Simulation summary

1. strontium telluride (100)/platinum tetrafluoride (100) interface: r2SCAN+rVV10 with HSE06 band edges VBO (SrTe − PtF4) 1.78 eV, CBO (SrTe − PtF4) 0.675 eV
2. Pm-3m TlCl(100) on Fm-3m NdN(100): r2SCAN+rVV10 with HSE06 band edges (remark: 4f levels left out) VBO (TlCl − NdN) -1.27 eV, CBO (TlCl − NdN) 0.496 eV
3. Pnma TlAgTe(001) on C2/c Nb2O5(100): r2SCAN+rVV10 with HSE06 band edges VBO (TlAgTe − Nb2O5) 3.72 eV, CBO (TlAgTe − Nb2O5) 0.494 eV
4. R-3m Ca2PI(10-11) on I-42d CuInS2(110): r2SCAN+rVV10 with HSE06 band edges VBO (Ca2PI − CuInS2) 0.0623 eV, CBO (Ca2PI − CuInS2) 1.20 eV
5. P-4m2 CdZnTe2(112) [zincblende (110)] on R-3 BaSnF6(01-12): r2SCAN+rVV10 with HSE06 band edges VBO (CdZnTe2 − BaSnF6) 5.54 eV, CBO (CdZnTe2 − BaSnF6) -0.684 eV
6. PtGeSe(010)/indium phosphide (100) interface: r2SCAN+rVV10 with HSE06 band edges VBO (PtGeSe − InP) 0.0623 eV, CBO (PtGeSe − InP) -0.422 eV
7. ScPtSb(110)/rubidium bromide (100) interface: r2SCAN+rVV10 with HSE06 band edges VBO (ScPtSb − RbBr) 4.69 eV, CBO (ScPtSb − RbBr) 0.106 eV
8. cubic cadmium selenide (110)/rhombohedral germanium telluride (11-20) interface: r2SCAN+rVV10 with HSE06 band edges VBO (CdSe − GeTe) -1.44 eV, CBO (CdSe − GeTe) -0.754 eV